First-principles data

| formula | symmetry | method | mean electron effective mass [m_e] |
|---|---|---|---|
| rhombohedral Rb₅CuSb₂ | No. 166 | DFT-PBEsol | 0.18 |
| tetragonal Ba₃In₂O₄S₂ | No. 139 | optPBE-vdW | 0.20 |